YGe/AlAs(110) Schottky contact / r²SCAN with HSE06 band edges (remark: this method failed its lab check) / ΦBn 0.84 eV / ΦBp 1.15 eV
MgLa/4H-SiC(0001) Schottky contact / r²SCAN with HSE06 band edges (remark: this method failed its lab check) / ΦBn 1.31 eV / ΦBp 1.83 eV
Pd on 3C-SiC(110) / r²SCAN with HSE06 band edges (remark: this method failed its lab check) / ΦBn 0.71 eV / ΦBp 1.51 eV [experiment: Pd on SiC (3C): Schottky barrier for electrons = 0.95 eV (n-type, as-deposited contact)]
crystalline MoZn deposited on a-HfO2, with 4.5 O/nm² at the interface / r²SCAN with HSE06 band edges (remark: a learned potential made the glass; doubtful) / ΦBp 3.263 eV
Y5Ge3/InP(100) Schottky contact / r²SCAN / areal energy density of the interface -0.99 J m-2
Fm-3m HoN(100) on P4/nmm SnO(001) / r²SCAN+rVV10 with HSE06 band edges (remark: 4f levels left out) / valence band discontinuity ΔEv (positive if higher in HoN) 0.16 eV / conduction band discontinuity ΔEc (positive if higher in HoN) 0.75 eV
film of ThNi2(10-11) on RuAs2(010) / r²SCAN+rVV10 / d_min (film–substrate) 2.28 Å / interfacial dipole -1.63 eV
Pm-3m YMg(100) on Pm-3m SrMnO3(100) / r²SCAN+rVV10 / d_min (film–substrate) 2.23 Å / interfacial dipole -2.93 eV
film of HoAuSn(110) on BeO2H2(001) / r²SCAN+rVV10 / W_sep 0.93 J m-2 / d_min (film–substrate) 2.22 Å / interfacial dipole 1.22 eV
Ga0.75Al0.25N/Ga0.125Al0.875N heterojunction grown on AlN(0001) / HSE06 + SOC (remark: this method failed a lab check: barrier for holes) / valence band discontinuity ΔEv (positive if higher in Ga0.75Al0.25N) 0.594 eV
BiOF(001) on top of cubic CdSe(100) / r²SCAN+rVV10 with HSE06 band edges / valence band discontinuity ΔEv (positive if higher in BiOF) -2.26 eV
a-Ti0.6Ga0.4O1.8/4H-SiC insulator-semiconductor interface / r²SCAN (remark: a learned potential made the glass) / ρ (insulator) 3.787 g/cc / high-frequency dielectric constant of the insulator 4.016
SrSnO3/Ba0.5Pb0.5Zr0.25Ti0.75O3 heterojunction grown on Ba0.5Pb0.5Zr0.25Ti0.75O3(001) / a dielectric-dependent hybrid + SOC (remark: this method failed a lab check: barrier for electrons) / conduction band discontinuity ΔEc (positive if higher in Ba0.5Pb0.5Zr0.25Ti0.75O3) -0.375 eV
Ba/4H-SiC(0001) Schottky contact / r²SCAN with HSE06 band edges (remark: this method failed its lab check) / ΦBn 1.09 eV / ΦBp 2.05 eV
AlIr deposited on a-ZrO2 / r²SCAN with HSE06 band edges (remark: a learned potential made the glass; doubtful) / ΦBp 3.815 eV
GaAs0.1875P0.625Sb0.1875/GaP heterojunction grown on GaP(001) / HSE06 + SOC / conduction band discontinuity ΔEc (positive if higher in GaP) 0.160 eV / valence band discontinuity ΔEv (positive if higher in GaAs0.1875P0.625Sb0.1875) 0.684 eV / calculated band gap of GaAs0.1875P0.625Sb0.1875 1.374 eV / calculated band gap of GaP 2.218 eV
film of IrO2(110) on BaGeF6(11-20) / r²SCAN+rVV10 (remark: this method failed a lab check: work of separation) / W_sep 1.21 J m-2
InAs/In0.75Al0.25As0.875Sb0.125 on GaSb(001) / HSE06 + SOC / conduction band discontinuity ΔEc (positive if higher in In0.75Al0.25As0.875Sb0.125) 0.313 eV / valence band discontinuity ΔEv (positive if higher in InAs) -0.058 eV / calculated band gap of InAs 0.263 eV / calculated band gap of In0.75Al0.25As0.875Sb0.125 0.517 eV
YSi/AlGaN2(000-1) Schottky contact / r²SCAN with HSE06 band edges (remark: this method failed its lab check) / ΦBn 1.91 eV / ΦBp 2.27 eV
film of Pm(0001) on ZrS2(0001) / r²SCAN+rVV10 / d_min (film–substrate) 2.77 Å / interfacial dipole -2.05 eV
HfSiS–monolayer WSi2N4 interface / r²SCAN+rVV10 with HSE06 band edges (remark: this method failed a lab check: a barrier's change between two contacts, against spectra) / ΦBn 1.819 eV / ΦBp 0.875 eV
crystalline TaZrC2 deposited on a-ZrO2, with 7 O/nm² at the interface / r²SCAN (remark: a learned potential made the glass) / work function of the separated electrode 5.052 eV
Ga(010) on NbSi2(0001) (C40 structure) / r²SCAN+rVV10 / W_sep 2.35 J m-2 / Wad (capped at 2γ_metal) 2.35 J m-2 / interfacial distance 2.18 Å
a-Hf2La2O7/4H-SiC insulator-semiconductor interface / dielectric-dependent PBE0 (remark: a learned potential made the glass) / calculated band-gap energy of the gate insulator 5.764 eV
YZn/ZnSe(110) Schottky contact / r²SCAN with HSE06 band edges (remark: this method failed its lab check) / ΦBn 0.15 eV / ΦBp 2.14 eV
LaSi2 on BP(001) / r²SCAN with HSE06 band edges (remark: this method failed a lab check: a barrier's change between two contacts on one III–V crystal; this method failed a lab check: a barrier's change between two nitrides or other such compounds on Si or Ge) / ΦBn 0.85 eV / ΦBp 1.10 eV
film of Bi(01-12) on Rb3AuO(110) / r²SCAN+rVV10 (remark: this method failed a lab check: work of separation) / W_sep 0.35 J m-2
Cu2CdGeTe4(110) on top of KErTe2(10-11) / r²SCAN+rVV10 with HSE06 band edges (remark: 4f levels left out) / valence band discontinuity ΔEv (positive if higher in Cu2CdGeTe4) 0.23 eV / conduction band discontinuity ΔEc (positive if higher in Cu2CdGeTe4) -0.89 eV
largely disordered Cd3Pd on amorphous HfO2 with 2 O/nm² between them / r²SCAN (remark: a learned potential made the glass) / work function of the separated electrode 4.977 eV / unrelaxed work of adhesion 2.114 J m-2
substitutional Ga on the Si site at the C54-TiSi2(010)/Si(001) interface, 1.35×10¹⁴ per cm² / HSE (remark: an idealized interface; the same calculation in r2SCAN failed its lab check) / Schottky barrier height for electrons, φBn 0.42 eV / ΦBp 0.73 eV
Cr(110)/CdF2(110) (fluorite type) interface / r²SCAN+rVV10 with HSE06 band edges / ΦBn -0.36 eV
bilayer VS2Cl2 / r²SCAN+rVV10 / layer-breathing force constant per unit area (Kz) 46.4 GPa/nm / shear stiffness 10.3 GPa/nm / interlayer distance between facing atomic planes 2.353 Å